Calculated properties

Task: estimate the r²SCAN result for a Ga atom (bonded to 4 O; 3.23 Å from the defect) at interstitial H (charge -1; as H on metal; nearest metals In at 1.9 Å, In at 2.0 Å, Ga at 3.2 Å, Ga at 3.3 Å and Ga at 3.4 Å) in InGaZnO4 (amorphous) (remark: not checked against measurements; a learned potential made the glass; usually not the lowest form at this charge; includes a lasting rearrangement of the glass; without the cell's charged background, about 0.2 eV higher per unit of positive charge; with the core hole its sign may differ).
Answer: Ga 1s XPS binding energy shift (initial-state approximation) referenced to the mean of all Ga sites in the defect-free film -0.04 eV and defect-induced initial-state shift in the Ga 1s binding energy of the same atom -0.06 eV